AlB2-type titanium diboride [P6/mmm]; r²SCAN, fully quasi-harmonic; mean linear thermal expansion coefficient at room temperature within the full quasi-harmonic approximation (r2SCAN) 5.1 10⁻⁶/K; vs lab value: linear thermal expansion coefficient 7.8 10⁻⁶/K (mean coefficient)
Zn$_{7}$CaO$_{8}$ [P3m1]; DFT (r2SCAN); mean linear thermal expansion coefficient at room temperature within the full quasi-harmonic approximation (r2SCAN) 4.4 10⁻⁶/K; fraction of the positive contribution to thermal expansion canceled by modes with negative Grüneisen parameters at room temperature (r2SCAN) 31 %; lowest axial thermal expansion coefficient α$_{min}$ at room temperature from r²SCAN 3.7 10⁻⁶/K
Zn$_{5}$TmLi$_{3}$ [P$\bar{3}$m1]; DFT (r2SCAN); mean linear thermal expansion coefficient at room temperature within the full quasi-harmonic approximation (r2SCAN) 25.3 10⁻⁶/K; fraction of the positive contribution to thermal expansion canceled by modes with negative Grüneisen parameters at room temperature (r2SCAN) 0.0 %; Young's modulus times the square of the r2SCAN mean linear thermal expansion coefficient at room temperature 40.3 J/(m³ K²)
corundum-type dititanium trioxide; r²SCAN+rVV10, fully quasi-harmonic; mean linear thermal expansion coefficient at room temperature within the full quasi-harmonic approximation (r2SCAN) 5.9 10⁻⁶/K; vs lab value: linear thermal expansion coefficient 26 10⁻⁶/K (along c, 283 to 333 K)
La$_{4}$Si$_{3}$ [I$\bar{4}$3d]; DFT (r2SCAN); mean linear thermal expansion coefficient at room temperature within the full quasi-harmonic approximation (r2SCAN) 9.6 10⁻⁶/K; fraction of the positive contribution to thermal expansion canceled by modes with negative Grüneisen parameters at room temperature (r2SCAN) 0.0 %
Li2Tm2Zn15 [R-3m]; DFT (r2SCAN); mean linear thermal expansion coefficient at room temperature within the full quasi-harmonic approximation (r2SCAN) 20.9 10⁻⁶/K; fraction of the positive contribution to thermal expansion canceled by modes with negative Grüneisen parameters at room temperature (r2SCAN) 0.0 %; Young's modulus times the square of the r2SCAN mean linear thermal expansion coefficient at room temperature 44.0 J/(m³ K²)
HoPd2In [Fm-3m]; DFT (r2SCAN); mean linear thermal expansion coefficient at room temperature within the full quasi-harmonic approximation (r2SCAN) 18.4 10⁻⁶/K; fraction of the positive contribution to thermal expansion canceled by modes with negative Grüneisen parameters at room temperature (r2SCAN) 0.0 %
NiTaSi [Pnma]; DFT (r2SCAN); mean linear thermal expansion coefficient at room temperature within the full quasi-harmonic approximation (r2SCAN) 7.4 10⁻⁶/K; fraction of the positive contribution to thermal expansion canceled by modes with negative Grüneisen parameters at room temperature (r2SCAN) 0.0 %; mean linear CTE (300–1000 K) mismatch with 8 × 10⁻⁶/K (r2SCAN) 0.1 10⁻⁶/K
Ni$_{2}$Si$_{3}$P$_{5}$ [Imm2]; DFT (r2SCAN); mean linear thermal expansion coefficient at room temperature within the full quasi-harmonic approximation (r2SCAN) 4.8 10⁻⁶/K; fraction of the positive contribution to thermal expansion canceled by modes with negative Grüneisen parameters at room temperature (r2SCAN) 23 %
Ga$_{2}$ErEu$_{3}$ [Pmc2$_{1}$]; DFT (r2SCAN); mean linear thermal expansion coefficient at room temperature within the full quasi-harmonic approximation (r2SCAN) 15.1 10⁻⁶/K; fraction of the positive contribution to thermal expansion canceled by modes with negative Grüneisen parameters at room temperature (r2SCAN) 4 %; adiabatic temperature rise per unit pressure at room temperature from r2SCAN 9.1 K/GPa
Y$_{2}$S$_{3}$ (diyttrium trisulfide) [R$\bar{3}$c]; r²SCAN, fully quasi-harmonic; mean linear thermal expansion coefficient at room temperature within the full quasi-harmonic approximation (r2SCAN) 6.7 10⁻⁶/K
AlB2-type ZrB2 [P6/mmm]; r²SCAN, fully quasi-harmonic; mean linear thermal expansion coefficient at room temperature within the full quasi-harmonic approximation (r2SCAN) 5.1 10⁻⁶/K; vs lab value: linear thermal expansion coefficient 5.9 10⁻⁶/K (AlB2 type (C32), ceramic)